Calculated properties

the aqueous cleavage of the Ge-O bond of GeH2(GeH3)-OH (a cluster model of germanium) by OH⁻, 3 further explicit waters, etchant at 1 mol/L, associative path by ωB97M-V/SMD//B3LYP-D4 (remark: this method missed its lab check; the change with temperature is unreliable) => largest free energy barrier at 80 °C measured from the reactants or any preceding minimum 51.4 kJ mol⁻¹, log10 of the per-bond transition state theory rate in s⁻¹ at 80 °C in 1 M etchant 5.3
the aqueous cleavage of the Si-O bond of Si(OH)3-OTi(OH)3 (a cluster model of a silicate of Ti) by water (helped by H3PO4), 3 further explicit waters, etchant at 1 mol/L, associative path by ωB97M-V/SMD//B3LYP-D4 (remark: this method missed its lab check; the change with temperature is unreliable; the metal has fewer neighbors than in many solids, so may react far more easily than its film; the metal may hold too few waters; forms with a further bridge, which can be much lower, were left out) => largest free energy barrier at 80 °C measured from the reactants or any preceding minimum 81.5 kJ mol⁻¹, log10 of the per-bond transition state theory rate in s⁻¹ at 80 °C in 1 M etchant 0.8, largest free energy barrier at 160 °C measured from the reactants or any preceding minimum 83.7 kJ mol⁻¹, log10 of the per-bond transition state theory rate in s⁻¹ at 160 °C in 1 M etchant 2.9
aqueous cleavage of the Si-N bond of Si(SiH3)2(NH2)-NHSiH3 (a cluster model of silicon-rich nitride) by water (helped by H3PO4), 3 additional explicit water molecules, 1 M etchant, associative mechanism by ωB97M-V/SMD//B3LYP-D4 (remark: this method missed its lab check; the change with temperature is unreliable; probably overstates the barrier, as another protonated group would leave first; ωB97M-V's Si-N barriers are far below those from measured etch rates) => largest free energy barrier at 80 °C measured from the reactants or any preceding minimum 38.1 kJ mol⁻¹, log10 of the per-bond transition state theory rate in s⁻¹ at 80 °C in 1 M etchant 7.2, largest free energy barrier at 160 °C measured from the reactants or any preceding minimum 43.9 kJ mol⁻¹, log10 of the per-bond transition state theory rate in s⁻¹ at 160 °C in 1 M etchant 7.7
aqueous cleavage of the Si-H bond of SiH(NH2)2-H (a cluster model of hydrogen-rich nitride or polysilazane) by F⁻, 3 additional explicit water molecules, 1 M etchant, associative mechanism by ωB97M-V/SMD//B3LYP-D4 (remark: this method missed its lab check; the change with temperature is unreliable) => largest free energy barrier at 80 °C measured from the reactants or any preceding minimum 99.8 kJ mol⁻¹, log10 of the per-bond transition state theory rate in s⁻¹ at 80 °C in 1 M etchant -1.9